compound, space group, functional, cell volume per atom [Å^3/atom]
NaYGa2Br6, P21/c, r2SCAN meta-GGA, 30.9
orthorhombic AcGaSi, "Cmcm, No. 63", r2SCAN meta-GGA, 24.5